Simulation summary

Compound  Space group  Theory  Result
CsKPdH4  I-4m2  hybrid DFT (HSE06)  calculated electronic band gap 3.68 eV
Sc6IrP2  P-62m  DFT (r2SCAN)  hyperbolic window width 0.00 eV; avg. Im ε_inter for λ from 800 to 2500 nm 31
Ag2PbO2  C2/c  hybrid DFT (HSE06)  calculated electronic band gap 2.25 eV
Cr3Pt12Al  P4/mmm  DFT (r2SCAN)  fractional change in magnetic moment per fractional change in volume 0.86; bulk modulus B 240 GPa